[HSE06 ΔSCF on r2SCAN+rVV10 geometries] β-Si3N4(0001) with 6.0 NH2 and 6.0 NH per nm², surface N atom (bonded to 2 H and Si, and to N of the adsorbate; level with the adsorbate-free surface's top heavy atom) beside intact adsorbed NH, coverage 0.67 per nm² (remark: its lab check passed, but had no case like this; at best metastable, as a reacted form is lower): N 1s core-level binding energy (CLBE, from the surface's pre-adsorption vacuum level, aligned to one measured peak) = 405.27 eV, N 1s binding energy shift relative to the substrate peak = 4.84 eV
[r2SCAN ΔSCF on r2SCAN+rVV10 geometries] amorphous SiO2 with 4.1 OH per nm², N atom (in C4H12N, which has no bond to the surface; bonded to 3 H and C; donating 2 H bonds to O) of reacted tBuNH2 (turned into C4H12N (with H from the slab, with no bond to the surface)), coverage 0.69 per nm² (remark: its lab check passed, but had no case like this; one small patch, and a learned potential made the glass; the surface is metastable, as it has a lower form; other products may be lower): N 1s core-level binding energy (CLBE, from the surface's pre-adsorption vacuum level, aligned to one measured peak) = 407.25 eV